Simulation summary

α-alumina [#167], La_Al–V_O complex, charge +1, spin 1/2, about C1 symmetry, nucleus: O with 4 Al at 1.85 to 1.98 Å, 1.95 Å from the atom with the most spin; hybrid DFT (HSE06); smallest-magnitude principal value of the ¹⁷O hyperfine tensor: -44.7 MHz; intermediate-magnitude principal value of the ¹⁷O hyperfine tensor: -44.8 MHz; oxygen-17 hyperfine interaction tensor eigenvalue farthest from zero: -66.9 MHz; core spin-polarisation contribution to A_iso(¹⁷O): 5.09 MHz